PET-OMat-S (machine-learned potential) run on PbZnTe2 [R-3m] finished: lowest q = 0 optical phonon frequency ν_opt (minus sign if imaginary) = -34.08 cm-1
r2SCAN meta-GGA run on WGe2 [I4/mmm], at 3 GPa finished: lowest q = 0 optical phonon frequency ν_opt (minus sign if imaginary) = 173.7 cm-1
Stillinger-Weber (force field) run on CdZnS2 [P3m1], -3% biaxial strain in the (11-20) plane finished: lowest q = 0 optical phonon frequency ν_opt (minus sign if imaginary) = 113.7 cm-1
PET-MAD-S 1.6 (machine-learned potential) run on ordered Mg0.5Zn0.5Se [P3m1] finished: lowest q = 0 optical phonon frequency ν_opt (minus sign if imaginary) = 56.40 cm-1